DFT results

1. Sc3CuAl3Si2 [#189]: HSE (remark: doubtful: it includes the strain energy of another functional's geometry) enthalpy of formation -0.67 eV atom⁻¹
2. Rb2P3N3 [#69]: GGA-PBEsol enthalpy of formation 0.11 eV atom⁻¹